Computed values

r²SCAN gives Be2Cd2HgTe5 in R3m a formation energy of -0.36 eV/atom.
WC gives Ti2Si in I4/mcm (remark: doubtful: it includes the strain energy of another functional's geometry) a formation energy of -0.73 eV/atom.